{"compound": "NH2/NH-terminated amorphous Si3N4 (4.3 NH2/nm², 4.3 NH/nm²)", "system": "reaction Mo(CO)6 → Mo(CO)5* + CO at a full inhibitor layer of benzotriazole (bound by benzotriazole + NH2* → C6H4N3* + NH3; 3.4 per nm²), surface cell area 1.16 nm²", "method": "HSE06-D3(BJ)//r²SCAN+rVV10", "remark": "not checked against measurements; a higher saddle may lie on the way; from a constrained structure, not a true saddle; its edge-sharing tetrahedra may be unusually reactive; one patch of a glass that a learned potential made; the constraint may raise the top; the slab has a lower form", "ΔE_TS (vs. separated reactants) [eV]": 2.86, "activation energy from the adsorbed state [eV]": 3.55, "shift of the transition-state energy by the inhibitor, inhibited less uninhibited surface, each at its best site [eV]": 2.37}
{"compound": "additional H atom in a-WN", "system": "single-cell value, strongest binding site, N neighbor distances 1.03/2.38/2.49 Å, w/o ZPE", "method": "RPBE on rescaled r²SCAN geometries", "remark": "not checked against measurements; a learned potential made the glass", "solution energy E_sol at the lowest-energy site (per atom, referenced to H2 gas) [eV]": -0.05}